Calculated properties

Crystal  Symmetry  Case  Method  Remark  Ideal compressive strength (estimated at r2SCAN's peak strain) [GPa]
Ga2O3  C2/m  β-gallia-type structure, axes b < c < a, β = 104°, in compression along [001], other stresses relaxed  HSE06 on r2SCAN geometries  not checked against measurements; in r2SCAN an instability sets in before the peak  94.5